Simulation summary

| Crystal | Symmetry | Case | Functional | Remark | Surface energy [J/m^2] |
|---|---|---|---|---|---|
| BaMoSbO₆(112̄0) surface | No. 149 | 8.1 Å thick film | PET-OMAD-S (machine-learned potential) | - | 0.42 |
| Y₂ZnSn(010) surface | No. 11 | 6.3 Å thick film | r²SCAN+D3(BJ)-ATM | - | 1.26 |
| Cs₂PdSb₂(010) surface | No. 63 | 22.6 Å thick film | PET-OMat-S (machine-learned potential) | - | 0.11 |
| Fe3Co2Ni | P4mm | (110) surface, 3.5 Å film | DFT (r2SCAN) | doubtful: it includes the strain energy of another functional's geometry | 2.30 |
| BaPbF₆ (barium hexafluoroplumbate) | No. 148 | (112̄0)-oriented surface, 3.7 Å thick film | hybrid DFT (HSE06) | doubtful | 0.19 |
| LaAuInGa₂(100) surface | No. 44 | 4.3 Å thick film | DFT-PBEsol | - | 0.99 |
| Y₂TeS(112̄0) surface | No. 194 | 4.0 Å thick film | hybrid DFT (HSE06) | doubtful: it includes the strain energy of another functional's geometry | 0.78 |
| Rh₃Cu(112̄0) surface | No. 166 | 13.3 Å thick film | BEEF-vdW | doubtful: it includes the strain energy of another functional's geometry | 2.19 |
| full-Heusler ScAu₂Al(110) surface | - | 11.5 Å thick film | MS-B86bl | doubtful: it includes the strain energy of another functional's geometry | 1.16 |
| Bi₂O₂Se (bismuth oxyselenide) | No. 15 | (100)-oriented surface, 8.3 Å thick film | vdW-DF2 | doubtful: it includes the strain energy of another functional's geometry | 0.32 |
| RhSb(001) surface | No. 62 | 12.6 Å thick film | r²SCAN+SOC | doubtful: it includes the strain energy of another functional's geometry | 1.00 |
| CuNbO₃(010) surface | No. 2 | 9.0 Å thick film | DFT-PBEsol | - | 0.70 |